Q: What does DD-r²SCANH give for InGaAl2N4 in P3m1?
A: The computed largest energy gap near the Fermi level is 2.705 eV and the computed E_LUMO − E_HOMO is 2.705 eV.

Q: What does r²SCAN+SOC give for the (110) surface of Sc4AuSe3 in P2/c (9.8 Å film)?
A: The computed band-gap energy is 0.0 eV.

Task: estimate the r²SCAN+D4 result for the MgCdSSe (0 1 0) surface in Cm (4.2 Å thick layer).
Answer: surface energy 0.5 J/m^2

Task: estimate the r²SCAN0 result for Sb substituting for S (site 2 of 2) in Sn2S3Se in C2 (1 in 18).
Answer: computed largest energy gap near the Fermi level 2.737 eV, computed E_LUMO − E_HOMO 2.737 eV, M_tot per cell 1 μB and largest local magnetic moment (spin contribution) 0.584 μB

Task: estimate the SevenNet-0 (machine-learned potential) result for Ba4ZnHgAsP3 in P1.
Answer: formation energy per atom -0.9 eV/atom

Q: What does Stillinger-Weber (force field) give for Cd2Zn2TeS3 in Cm?
A: The polycrystalline transverse sound velocity is 2.573 km/s and the Debye temperature derived from elastic moduli is 295.1 K.

Q: What does r²SCAN give for a neutral native C interstitial (C(i)) in Nb2WCrC2 in P4mm (relative to the pure elements, supercell of 24 atoms)?
A: The ΔEf is 1.0 eV.

Q: What does r²SCAN give for the FeCo5 (1 1 0) surface in P4/mmm (10.4 Å thick layer)?
A: The density of states N(E) averaged over approximately EF ± 0.2 eV is 0.689 states/eV per atom, the spin polarisation of the electronic states near the Fermi level is -56.71 % and the largest local magnetic moment (spin contribution) is 3.182 μB.

Q: What does r²SCAN give for the Hf2Rh2In (1 0 0) surface in P4/mbm (11.3 Å thick layer)?
A: The vacuum work function is 3.7 eV.

Task: estimate the r²SCAN result for the neutral Sn vacancy (V(Sn)) (site 1 of 2) in Au4CuInSn6 in R3 (24-atom supercell).
Answer: mean outward relaxation of the nearest neighbours around the defect -0.488 Å and largest atomic shift in the host crystal 2.775 Å

Task: estimate the PBEsol+DMFT result for Zn incorporated on the Mn sublattice (Zn(Mn)) in MnFe2Al in Fm-3m (on 1 of 8 sublattice sites) (remark: not the ground state).
Answer: maximum long-time d-shell magnetic moment in the paramagnetic phase 2.916 μB and largest equal-time local magnetic moment of any d shell 3.230 μB

Task: estimate the AM05 result for the neutral Pb vacancy (V(Pb)) (site 2 of 2) in LiFePb2O6 in R3 (relative to the pure elements, supercell of 40 atoms) (remark: doubtful: it includes the strain energy of another functional's geometry).
Answer: ΔEf 3.5 eV

Q: What does HSE06 give for the CsLi2BiBr6 (11-20) surface in R-3 (10.4 Å thick layer)?
A: The average nearest-neighbor distance ⟨dNN⟩ is 2.696 Å, the film thickness t from the outermost nuclear positions is 9.858 Å and the closest atom–atom distance is 2.438 Å.

Q: What does r²SCAN+SOC give for the Rh3GeBi2 (1 0 0) surface in Cmc21 (17.4 Å thick layer)?
A: The vacuum work function is 4.3 eV.

Task: estimate the r²SCAN+rVV10 result for a neutral native Se interstitial (Se(i)) in Sn3Ge3Se2Te4 in P1 (relative to the pure elements, supercell of 24 atoms).
Answer: ΔEf 1.7 eV

Q: What does HSE12s+SOC give for a film with its surfaces parallel to the (001) planes of LaIr4Ge6 (≈9-Å-thick layer with the outermost Ge substituted by Pb, indices in the ordered crystal's lattice basis)?
A: The vacuum work function is 4.3 eV.